Calculations on monoclinic NaTlCd$_{2}$Cl$_{6}$ in C2/c, No. 15 with r2SCAN+rVV10 yield a Tl 6s orbital occupancy per atom of 1.9, a DOS-weighted average of E − E$_{VBM}$ over occupied Tl 6s states of -2.70 eV, a Tl 6p orbital occupancy per atom of 0.8, a Cd 4d orbital occupancy per atom of 10, a DOS-weighted average of E − E$_{VBM}$ over occupied Cd 4d states of -6.83 eV and a Cl 3p orbital occupancy per atom of 5.7.
With hybrid DFT (HSE06), we obtain for NaCaMnO4 in Cmcm a calculated band gap of 3.58 eV.